crystal & symmetry & system & functional & remark & result \\
\hline
Cu₄B₉Se₉ & P1̄ & (111) surface plane & r²SCAN & - & γ_surf 0.1 J m-2 \\
pyrochlore Ir₂La₂O₇ & - & - & r²SCAN & - & E_form -2.2 eV per atom \\
Mg₄P₆N₁₂Te & P6₃mc & (112̄0) surface plane & r²SCAN & may be polar & γ_surf 1.3 J m-2 \\
NbTaRaSe₄ & Pbcm & - & Boltzmann equation in r2SCAN & - & fraction of the phonon thermal conductivity carried by interband tunneling at 300 K (r2SCAN BTE) 2.00 %; anisotropy factor κ_lat(max)/κ_lat(min) at T = 300 K from the BTE with the r2SCAN meta-GGA 2.27; lattice contribution to the thermal conductivity along the least conducting axis at 300 K, calculated by solving the BTE with the r²SCAN functional 1.70 W/(m·K); r2SCAN Boltzmann-equation mean phonon linewidth relative to frequency at 300 K 0.80 %; Tr(κL)/3 at 300 K from DFT (r2SCAN) and the Boltzmann transport equation 2.93 W/(m·K) \\
Al₂Ca₂O₅ & P3̄m1 & - & r²SCAN & - & volume 12 Å³/atom \\
Ba2Ni2Cu & P63mc & - & r²SCAN & - & mass density 5.31 g/cm³; signed distance to the hull of all other phases (positive above) 4 meV/atom; E_coh 3.48 eV per atom; total density of states (TDOS) at EF 0.64 per eV per atom \\
CdAgCsTe₂ & Pnma & temperature: 300 & Boltzmann equation in the hybrid HSE06+D3 & - & average κL at 300 K (HSE06, BTE) 0.61 W/(m·K); min. principal κL (300 K, BTE, HSE06) 0.51 W/(m·K); κL anisotropy (max/min) at 300 K from the HSE06 phonon BTE 1.30; avg. phonon linewidth/frequency (300 K, BTE, HSE06) 4.69 %; fractional contribution of the wave-like channel to κph at T = 300 K (BTE, HSE06 force constants) 19.39 % \\
Ta₇Ca₆N₁₄ & R3̄ & (31̄2̄4) surface plane & r²SCAN & - & WF 2.0 eV \\
NbAl5 & R-3c & - & r²SCAN & - & magnetization M 0.0 μB per atom \\
ZnAg₅Pd₆ & P4/mmm & spin-orbit: if heavy & r²SCAN & - & minimum over directions of the phonon-limited resistivity ρ at 300 K (r2SCAN, with SOC correction if any) 2.31 uOhm cm; resistivity along the most resistive direction divided by that along the least resistive (r²SCAN, any spin-orbit correction included) 1.07; Ziman resistivity ρe-ph at T = 77 K (r²SCAN plus SOC correction, if any) 0.42 uOhm cm; phonon-limited TCR at 300 K (r2SCAN, including any SOC correction) 0.353 % per K; electron mean free time in the Drude model at 300 K 47.8 fs; r2SCAN plasma frequency 6.59 eV \\
Be₃SiAs₂Te₂ & I4̄2d & - & r2SCAN+rVV10 & - & κL along the highest-κ direction at 300 K (r2SCAN, BTE) 27.23 W/(m·K) \\
Y3Cu2O6 & I4/mmm & - & r²SCAN & - & 633 nm reflectivity contrast between light polarizations 13 points; mean interband contribution to Im ε between 800 and 2500 nm 0.0; average C_abs/V of a small sphere in water (λ = 700–1350 nm) 21.8 μm² per μm³; average C_abs/V of a small sphere in water (λ = 400–700 nm) 3.9 μm² per μm³ \\